{"compound": "gas-phase dissociative ionization e⁻ + RhCp(C2H4) → RhCp + C2H4⁺ + 2 e⁻", "method": "CCSD(T)//ωB97X-D3(BJ)", "remark": "not checked against measurements; some of this molecule's thresholds have a large triples correction", "Eth (thermochemical, 0 K) [eV]": 12.48}
{"compound": "gas-phase ion-pair formation e⁻ + LaCl2(NEt2) → LaCl(NEt2)⁺ (rearranged) + Cl⁻ + e⁻", "method": "B2GP-PLYP-D3(BJ)//ωB97X-D3(BJ)", "remark": "not checked against measurements", "Eth (thermochemical, 0 K) [eV]": 6.82}
{"compound": "gas-phase ion-pair formation e⁻ + CrCp(OH) → CrCp⁺ + OH⁻ + e⁻", "method": "PBE0-D3(BJ)//ωB97X-D3(BJ)", "remark": "not checked against measurements", "Eth (thermochemical, 0 K) [eV]": 9.05}
{"compound": "gas-phase dissociative electron attachment e⁻ + LaEt3 → LaEt2⁻ (rearranged) + C2H5", "method": "PBE0-D3(BJ)//ωB97X-D3(BJ)", "remark": "not checked against measurements", "Eth (thermochemical, 0 K) [eV]": 2.10}
{"compound": "gas-phase dissociative ionization e⁻ + La(NH2)(OiPr)2 → La(NH2)(OiPr) + OiPr⁺ (rearranged) + 2 e⁻", "method": "ωB97M-V//ωB97X-D3(BJ)", "remark": "not checked against measurements", "Eth (thermochemical, 0 K) [eV]": 10.38}
{"compound": "gas-phase dissociative ionization e⁻ + InCl2(iPr-amd) → InCl(iPr-amd) + Cl⁺ + 2 e⁻", "system": "iPr-amd: N,N'-diisopropylacetamidinato", "method": "PBE0-D3(BJ)//ωB97X-D3(BJ)", "remark": "not checked against measurements", "Eth (thermochemical, 0 K) [eV]": 17.01}
{"compound": "gas-phase dissociative electron attachment e⁻ + AlMe2(iPr-amd) → AlMe2⁻ + iPr-amd", "system": "iPr-amd: N,N'-diisopropylacetamidinato", "method": "B2GP-PLYP-D3(BJ)//ωB97X-D3(BJ)", "remark": "not checked against measurements", "Eth (thermochemical, 0 K) [eV]": 4.55}
{"compound": "gas-phase dissociative ionization e⁻ + YH(tBu)2 → Y(tBu)2⁺ (rearranged) + H + 2 e⁻", "method": "ωB97M-V//ωB97X-D3(BJ)", "remark": "not checked against measurements", "Eth (thermochemical, 0 K) [eV]": 8.01}
{"compound": "gas-phase dissociative ionization e⁻ + Ru(CO)2(tBu-dad) → Ru(CO)(tBu-dad) + CO⁺ + 2 e⁻", "system": "tBu-dad: 1,4-di-tert-butyl-1,4-diazabutadiene", "method": "ωB97M-V//ωB97X-D3(BJ)", "remark": "not checked against measurements; a ground state's spin is unsure", "Eth (thermochemical, 0 K) [eV]": 16.05}
{"compound": "gas-phase dissociative ionization e⁻ + Ni(MeCp)(OH) → Ni(OH) + MeCp⁺ + 2 e⁻", "method": "CCSD(T)//ωB97X-D3(BJ)", "remark": "not checked against measurements; spin-contaminated; a ground state's spin is unsure", "Eth (thermochemical, 0 K) [eV]": 11.98}
{"compound": "gas-phase ion-pair formation e⁻ + Co(CO)2(NO)(py) → Co(CO)(NO)(py)⁻ + CO⁺ + e⁻", "system": "py: pyridine", "method": "B2GP-PLYP-D3(BJ)//ωB97X-D3(BJ)", "remark": "not checked against measurements; the double hybrid and the other functionals disagree", "Eth (thermochemical, 0 K) [eV]": 15.33}
{"compound": "gas-phase ion-pair dissociation e⁻ + FeF₂(CO)₂ → FeF(CO)₂⁺ + F⁻ + e⁻", "method": "CCSD(T)//ωB97X-D3(BJ)", "remark": "not checked against measurements", "Eth (thermochemical, 0 K) [eV]": 8.91}
{"compound": "gas-phase dissociative ionization e⁻ + Ti(SiMe3)(OMe)3 → Ti(SiMe3)(OMe)2 + OCH3⁺ (rearranged) + 2 e⁻", "method": "r2SCAN-D4//ωB97X-D3(BJ)", "remark": "not checked against measurements", "Eth (thermochemical, 0 K) [eV]": 11.97}
{"compound": "the gas-phase dissociative ionization e⁻ + SeCl(NHtBu) → Se(NHtBu)⁺ + Cl + 2 e⁻", "method": "B2GP-PLYP-D3(BJ)//ωB97X-D3(BJ)", "remark": "not checked against measurements", "Eth (thermochemical, 0 K) [eV]": 10.14}
{"compound": "gas-phase dissociative ionization e⁻ + Pd(NH2)(acac) → Pd(acac)⁺ + NH2 + 2 e⁻", "system": "acac: acetylacetonato", "method": "ωB97M-V//ωB97X-D3(BJ)", "remark": "not checked against measurements", "Eth (thermochemical, 0 K) [eV]": 9.72}
{"compound": "gas-phase dissociative ionization e⁻ + ReO(NMe2) → ReO + NMe2⁺ (rearranged) + 2 e⁻", "method": "PBE0-D3(BJ)//ωB97X-D3(BJ)", "remark": "not checked against measurements; a ground state's spin is unsure; lacks the spin-orbit correction", "Eth (thermochemical, 0 K) [eV]": 9.84}
{"compound": "gas-phase dissociative ionization e⁻ + AsCl2(OiPr) → AsCl(OiPr) + Cl⁺ + 2 e⁻", "method": "CCSD(T)//ωB97X-D3(BJ)", "remark": "not checked against measurements", "Eth (thermochemical, 0 K) [eV]": 16.29}
{"compound": "gas-phase dissociative ionization e⁻ + SiF(OMe)3 → SiF(OMe)2 + OCH3⁺ (rearranged) + 2 e⁻", "method": "CCSD(T)//ωB97X-D3(BJ)", "remark": "not checked against measurements", "Eth (thermochemical, 0 K) [eV]": 12.58}
{"compound": "Cl⁻ loss from gaseous CoCl₂(thf) upon electron attachment to leave CoCl(thf)", "system": "thf: tetrahydrofuran", "method": "B2GP-PLYP-D3(BJ)//ωB97X-D3(BJ)", "remark": "not checked against measurements; spin-contaminated", "Eth (thermochemical, 0 K) [eV]": 0.18}
{"compound": "electron-impact ion-pair formation from gas-phase Nb(CF₃)Cl₄ giving rearranged Nb(CF₃)Cl₃⁺ and Cl⁻", "method": "PBE0-D3(BJ)//ωB97X-D3(BJ)", "remark": "not checked against measurements", "Eth (thermochemical, 0 K) [eV]": 7.68}
{"compound": "the gas-phase dissociative ionization e⁻ + Ni(CO)2(NCMe) → Ni(CO)2 + MeCN⁺ + 2 e⁻", "system": "NCMe: acetonitrile", "method": "B2GP-PLYP-D3(BJ)//ωB97X-D3(BJ)", "remark": "not checked against measurements", "Eth (thermochemical, 0 K) [eV]": 13.20}
{"compound": "the gas-phase ion-pair formation e⁻ + Cu(acac)(C2Me2) → Cu(acac)⁻ + MeC≡CMe⁺ + e⁻", "system": "C2Me2: 2-butyne, acac: acetylacetonato", "method": "ωB97M-V//ωB97X-D3(BJ)", "remark": "not checked against measurements", "Eth (thermochemical, 0 K) [eV]": 10.46}
{"compound": "gas-phase ion-pair formation e⁻ + V(NMe2)4 → V(NMe2)3⁻ + NMe2⁺ (rearranged) + e⁻", "method": "PBE0-D3(BJ)//ωB97X-D3(BJ)", "remark": "not checked against measurements", "Eth (thermochemical, 0 K) [eV]": 8.20}
{"compound": "process TaFCl₄(g) + e⁻ → TaCl₄(g) + F⁺(g) + 2e⁻", "method": "CCSD(T)//ωB97X-D3(BJ)", "remark": "not checked against measurements", "Eth (thermochemical, 0 K) [eV]": 22.69}